Simulation summary

[HSE06+D3] C₁₄H₁₄Cl₂HgN₂O (P1̄, No. 2) (remark: doubtful): harmonic mean of the directional hole effective masses = 3.184 m_0